## orthorhombic Ba₄NiSbO₈ (space group Cmmm)
LDA+U results
largest on-site spin moment: 1.035 μB

## hexagonal CmCl₃(101̄0) surface (space group P6₃/m), 12.7 Å thick layer
PBEsol+U results
largest on-site spin moment: 6.761 μB

## rhombohedral perovskite lanthanum manganite
r²SCAN+rVV10 results
largest on-site spin moment: 3.554 μB
experimental value: LaMnO3 (Pnma): ordered moment 3.7 μB (for Mn)

## orthorhombic Sr₂FeO₃ (space group Immm)
r2SCAN results
largest on-site spin moment: 3.476 μB
experimental value: Sr2FeO3 (phase not stated): ordered moment 3.1 μB (for Fe)

## orthorhombic copper metasilicate (CuSiO₃) (space group Pmma)
mBEEF results
remark: not the ground state
largest on-site spin moment: 0.717 μB

## rhombohedral PdNiF₆(101̄0) surface (space group R3̄), 7.1 Å thick layer
r²SCAN+rVV10 results
largest on-site spin moment: 1.739 μB

## MnPtF6 (space group R-3), (10-10) surface, 6.0 Å film
r2SCAN results
remark: not the ground state
largest on-site spin moment: 4.061 μB

## kapellasite (H₆Cu₃ZnO₆Cl₂)
AM05 results
largest on-site spin moment: 0.586 μB

## tetragonal HfCrN(100) surface (space group P4/nmm), 4.6 Å thick layer
HSE06 results
remark: doubtful
largest on-site spin moment: 3.520 μB

## triclinic gadolinium pyrogermanate (Gd₂Ge₂O₇) (space group P1)
r2SCAN results
largest on-site spin moment: 6.934 μB

## Na2MnSiSe4 (space group P-4)
mTASK results
largest on-site spin moment: 4.563 μB

## cubic LaCe₃Ni₄Bi₄ (space group P4̄3m)
PBEsol results
largest on-site spin moment: 0.716 μB
mixing energy relative to LaNiBi and CeNiBi in the F4̄3m structure: 4.648 meV/atom